DFT results

compound, symmetry, functional, remark, result
tetragonal MgHf₃, "I4/mmm, #139", DFT (r2SCAN), -, EFG tensor eigenvalue V_zz for Mg 1.01 ×10²¹ V/m²; quadrupole asymmetry parameter for magnesium 0.00; size of the Mg NMR quadrupolar coupling C_Q 4.87 MHz; highest ν_NQR(Mg) 1.46 MHz
orthorhombic LaZn₂In, "Pmma, #51", DFT (r2SCAN), elastically unstable, elastic constant C44 34.9 GPa; elastic constant C55 -0.8 GPa; elastic constant C66 54.1 GPa
tetragonal W₂Rh₉Pt, "P4/mmm, #123", DFT (r2SCAN), -, N_5d(E_F) of W in states/(eV·W atom) 0.44; N_4d(E_F) of Rh in states/(eV·Rh atom) 0.77; N_5d(E_F) of Pt in states/(eV·Pt atom) 0.95
orthorhombic Ba₃Sr₂Mg₃, "Immm, #71", DFT (r2SCAN), -, Sr local moment 0.05 μB